Q: What does PBEsol give for Ca2 Ge1 O6 Sn1 (#87)?
A: The volume per atom is 11.4 Å3/atom.

Q: What does PBEsol give for Mo1 W8 (#139)?
A: The volume per atom is 15.7 Å3/atom.

Q: What does r2SCAN give for CoPd2NiSi4 (Pm)?
A: The volume per atom is 13.3 Å3/atom.

Task: estimate the PET-OMAD-S (machine-learned potential) result for Ag2Cu3Al5 (Cm).
Answer: volume per atom 15.0 Å3/atom

Task: estimate the LAK result for CaIn2Sb (P4/mmm).
Answer: volume per atom 28.8 Å3/atom

Q: What does r2SCAN give for As2 In1 Zn2 (#139)?
A: The volume per atom is 21.5 Å3/atom.

Q: What does PBEsol give for Ge1 Pt2 V1 (#139) (remark: not the ground state)?
A: The volume per atom is 14.5 Å3/atom.

Task: estimate the LDA result for Al1 As3 B1 Ga1 (#8).
Answer: volume per atom 19.0 Å3/atom